Simulation summary

trigonal La-Pt-Ga-Al compound La$_2$Pt$_4$GaAl (P$\bar{3}$m1) was studied in r2SCAN, where its atomic volume equals 20.8 A^3/atom.